Calculated properties

reaction Al(CH3CH(CH2)CH3)(CH2CHCH2)* → Al(CH3CH(CH2)CH3)* + CH2CHCH2* on Al/Ir-terminated IrAl(110) / r2SCAN+rVV10//rev-vdW-DF2 (remark: the same calculation in rev-vdW-DF2 missed its lab check) / intrinsic activation energy of the surface step, from the adsorbed reactant: 0.25 eV
CH$_2$CHCHCH$_2$* → CH$_2$CHCCH$_2$* + H* on Rh(211) / r2SCAN+rVV10//rev-vdW-DF2 (remark: the same calculation in rev-vdW-DF2 missed its lab check; the slab's lower magnetic state isn't used) / intrinsic activation energy of the surface step, from the adsorbed reactant: 0.99 eV / transition-state energy referenced to the vapor-phase reactant: -2.31 eV
reaction Ti(N(CH3)2)Cl* → Ti(N(CH3)2)* + Cl* on Al-terminated γ-TiAl(110) / optB88-vdW//rev-vdW-DF2 (remark: the same calculation in rev-vdW-DF2 missed its lab check; the top lies below the separated reactants or products) / intrinsic activation energy of the surface step, from the adsorbed reactant: 0.98 eV
CH$_3$NCH$_2$* → CH$_3$NCH* + H* on Mo(110) / r2SCAN+rVV10//rev-vdW-DF2 (remark: the same calculation in rev-vdW-DF2 missed its lab check) / intrinsic activation energy of the surface step, from the adsorbed reactant: 0.35 eV / transition-state energy referenced to the vapor-phase reactant: -2.57 eV
dissociation Al(C$_2$H$_5$)(acac)* → Al(C$_2$H$_5$)* + acac* on the Al/Sc-terminated Al$_3$Sc(111) surface, acac: acetylacetonate / RPBE//rev-vdW-DF2 (remark: the saddle has no imaginary mode on a rigid slab) / intrinsic activation energy of the surface step, from the adsorbed reactant: 0.57 eV
the reaction (Cp)* → CHCHCHCHCH* on Ni(111) / optB88-vdW//rev-vdW-DF2 (remark: the same calculation in rev-vdW-DF2 missed its lab check) / intrinsic activation energy of the surface step, from the adsorbed reactant: 0.97 eV
dissociation of adsorbed CH$_3$OH into adsorbed CH$_3$ and OH on the Si-terminated Mo$_3$Si(110) surface / RPBE//rev-vdW-DF2 / intrinsic activation energy of the surface step, from the adsorbed reactant: 1.40 eV / transition-state energy referenced to the vapor-phase reactant: 1.26 eV
the reaction C2H5* → CH3* + CH2* on Si-terminated IrSi(011) (axes b < a < c) / rev-vdW-DF2 (remark: this method missed its lab check) / intrinsic activation energy of the surface step, from the adsorbed reactant: 1.97 eV